Task: estimate the HSE06 result for LiGa₂Al₄SnAs₇ (space group P3m1, trigonal).
Answer: theoretical minimum direct energy gap 1.39 eV